Calculated properties

An O atom (bonded to 3 In and 1 Ga; 2.60 Å from the defect) at an O vacancy holding one H (charge +1; as H on metal; the missing O was bonded to 2 In, 1 Ga and 1 Zn; nearest metals In at 2.1 Å, Zn at 2.2 Å, Ga at 2.2 Å, In at 2.8 Å and Ga at 3.3 Å) in InGaZnO4 (amorphous, quench rate = 3 K/ps) was studied in r2SCAN (remark: such values missed their lab check; a learned potential made the glass; includes a lasting rearrangement of the glass; the sign means little, as η is near 1), where its quadrupole coupling C_Q of ¹⁷O equals 3.35 MHz and its field-gradient asymmetry η equals 0.97.